r2SCAN run on Au2S4SnZn (space group I-42m), on the lattice of Ag2ZnSnS4 finished: theoretical energy band gap = 0.00 eV
PBEsol+D3 run on ZnBr2 (space group I-42d) finished: theoretical energy band gap = 3.19 eV
PBEsol+DMFT run on NiO4Pb3 (space group R-3c) finished: theoretical energy band gap = 1.60 eV
LDA run on HfSTe5Zr2 (space group Cm), +1% biaxial strain in the (001) plane finished: theoretical energy band gap = 0.00 eV
PBEsol run on In4AlN4Sb (space group Imm2) finished: theoretical energy band gap = 0.00 eV
TASK run on O6Pb2SnZr (space group Pmm2), +2% biaxial strain in the (001) plane finished: theoretical energy band gap = 4.00 eV
HSE06 run on zinc-blende manganese telluride (remark: doubtful) finished: theoretical energy band gap = 1.23 eV; vs measured: MnTe (zincblende, F-43m): band gap 3.2 eV (film, s-p bandgap, MBE epilayer, optical reflectance)
r2SCAN+D3(BJ) run on C4H9N (space group P21/c), +4.5% shear strain between [100] and [010] (remark: doubtful: the cell may not be fully relaxed) finished: theoretical energy band gap = 4.62 eV
PBEsol run on HfS4V (space group I-4), no spin finished: theoretical energy band gap = 0.00 eV
HSE06 run on Ca2GeS4 (space group P21/m), +1.2% uniaxial strain along [001] finished: theoretical energy band gap = 3.30 eV
PBEsol run on cubic hafnium(IV) nitride, -1.2% uniaxial strain along [111] finished: theoretical energy band gap = 1.03 eV; vs measured: unstrained Hf3N4 (cubic (c-Hf3N4), I-43d): band gap 1.8 eV
PBEsol run on C11H15AgCl2N2O2 (space group P1) finished: theoretical energy band gap = 0.77 eV
PBEsol run on Hf2NiPdSi4 (space group Pm) finished: theoretical energy band gap = 0.00 eV
r2SCAN run on Kr (space group P63/mmc), -1% uniaxial strain along [1-100] finished: theoretical energy band gap = 8.05 eV; vs measured: unstrained Kr (solid): band gap 11.6 eV (between occupied and unoccupied single-particle bands)
LDA run on Ag6Al2IrNi3 (space group P3m1) finished: theoretical energy band gap = 0.00 eV
HSE06 run on ordered Mg0.4Cd0.4Hg0.2Te (space group Cm) finished: theoretical energy band gap = 1.75 eV